formula; space group; functional; remark; Wiedemann–Franz estimate of the electron thermal conductivity in PBEsol at 300 K [W m-1 K-1]; ratio of bulk to shear moduli (K/G); longitudinal sound velocity [km/s]; v_t [km/s]; mean acoustic wave velocity [km/s]; Debye temperature T_D [K]; theoretical minimum κ_L [W m-1 K-1]
tetragonal Zr4PdZn; P4/mmm; r2SCAN; metallic, and in good metals electrons carry most of the heat; 20; 2.40; 4.93; 2.55; 2.85; 312; 0.75